rev-vdW-DF2 predicts that Li(i)^0 in monoclinic ordered Hg0.375Zn0.625S0.125Se0.875 (Pm) (32-atom host supercell) has a calculated energy gap between occupied and unoccupied states of 0.000 eV.

DFT (PBEsol) gives Ru(In) (site 4 of 4) in orthorhombic AsIn6P5 (Pmm2) (1 out of 12) a calculated energy gap between occupied and unoccupied states of 0.000 eV.

HISS gives Fe(Mo) in tetragonal La2MoO5 (I4/m) (1 out of 4) a calculated energy gap between occupied and unoccupied states of 0.000 eV, a cell spin magnetic moment of 2 μB and a maximum local spin moment of 1.543 μB.

HSE06 hybrid DFT predicts that Cl substituting for Te (next to 1 Ti and 2 Zr) in a sheet of Zr3TiTe8 (1 in 24) has a calculated energy gap between occupied and unoccupied states of 0.000 eV.

DFT-LDA gives As(Se) in trigonal ordered In0.25Ga0.75Te0.75Se0.25 (P3m1) (1 out of 4) a calculated energy gap between occupied and unoccupied states of 0.000 eV.

HSE06 hybrid DFT predicts that Pt substituting for Cd in Cu2CdSnTe4 (I-42m) (1 in 4) has a calculated energy gap between occupied and unoccupied states of 0.000 eV.

SCAN+rVV10 predicts that Bi(Se) (site 1 of 2) in rhombohedral ordered Sn0.2Ge0.8Se0.4Te0.6 (R3m) (1 out of 8) has a calculated energy gap between occupied and unoccupied states of 0.000 eV.

optB86b-vdW predicts that Zn(Ga) in orthorhombic AlAs6Ga2In3 (Pmm2) (1 out of 4) has a calculated energy gap between occupied and unoccupied states of 0.000 eV.

rev-vdW-DF2 predicts that monoclinic BeSb2 (C2/c) has a calculated energy gap between occupied and unoccupied states of 0.149 eV.

WC gives Rh(Mg) in tetragonal magnesium acetylide (MgC2) (P42/mnm) (1 out of 16) a calculated energy gap between occupied and unoccupied states of 0.784 eV.

r2SCAN meta-GGA predicts that H(i)^0 in tetragonal AsCuO4 (I-4) (24-atom host supercell) has a calculated energy gap between occupied and unoccupied states of 0.421 eV.

r2SCAN meta-GGA predicts that Hf(Ta) in cubic Al2CTa3 (P4132) (1 out of 12) has a calculated energy gap between occupied and unoccupied states of 0.000 eV.

DFT (PBEsol) gives monoclinic Ge6S3SnTe4 (Cm) a calculated energy gap between occupied and unoccupied states of 0.133 eV.

r2SCAN meta-GGA predicts that rhombohedral ordered Cd0.875Zn0.125S0.875Te0.125 (R3m) has a calculated energy gap between occupied and unoccupied states of 0.039 eV.

r2SCAN meta-GGA predicts that Sb(i)^0 in monoclinic AlAs2Ga5Sb4 (Pm) (24-atom host supercell) has a calculated energy gap between occupied and unoccupied states of 0.000 eV.

DFT (PBEsol) gives Cu substituting for Si in HfPtSi (Pnma) (1 in 8) a calculated energy gap between occupied and unoccupied states of 0.000 eV.